DFT results

mBEEF run on trigonal ScHf2N3 (No. 164), (11-20) face, 9.5 Å film finished: density of states within about 0.2 eV of the Fermi level = 0.450 states/eV per atom
HSEsol+SOC run on CuBiO3, (001) slab, about 13 Å thick (on the ordered crystal's own axes), with P for the outermost Bi finished: ionization energy = 7.51 eV
PBEsol run on tetragonal SrPbSe2 (No. 123), (110) face, 12.3 Å film finished: ionization energy = 4.26 eV
r2SCAN+D3(BJ) run on tetragonal NaCd2InS4 (No. 121), neutral Na-on-In antisite defect (NaIn), 32-atom cell, from the pure elements finished: formation energy = 3.16 eV